DFT results

r2SCAN on HSE06 geometries gives the N(O)-Si(Al) complex in sapphire (aluminum(III) oxide) (charge -1, spin 1/2, about C1 symmetry, nucleus: O with 3 Al at 1.78 to 1.90 Å, 2.36 Å from the atom with the most spin) (remark: this charge is never the stable one; in a test radical the isotropic part was over 25% off the all-electron value) a ¹⁷O A_iso of -77.7 MHz and a ¹⁷O dipolar hyperfine coupling T (A∥ = a_iso + 2T) of -9.48 MHz.
DD-PBE0 on HSE06 geometries predicts that the Sc(Hf)-Sn(Hf) complex in monoclinic hafnium(IV) oxide (P2_1/c) (charge 0, spin 1/2, about C1 symmetry, nucleus: O with 2 Hf at 2.14 to 2.23 Å and 1 Sc at 2.19 Å, with the most spin) has a ¹⁷O A_iso of -42.0 MHz, a ¹⁷O dipolar hyperfine coupling T (A∥ = a_iso + 2T) of -120 MHz, a nuclear quadrupole coupling constant of ¹⁷O of -14.1 MHz and a Voronoi spin population of the atom of 0.807 electrons.